Calculated properties

Compound	Symmetry	System	Theory	Remark	Result	measured
Sn2Ge3SeTe4	Imm2	-	r²SCAN	doubtful: it includes the strain energy of another functional's geometry	energy of formation -0.10 eV/atom	-
Au2Cu3(0001) slab	R-3m	film 3.6 angstroms in thickness	r²SCAN	-	surface energy 1.41 J/m2	Cu0.6Au0.4 (alloy): mean surface energy 0.93 J/m² (1123 K)
CsRb2In9	I-4m2	-	GGA-PBEsol	-	volume 34.4 Å³/atom	-
Nb2NiAs	P21/m	(010) surface, 7.2 Å film	SevenNet-0 (machine-learned potential)	-	surface energy 1.70 J/m2	-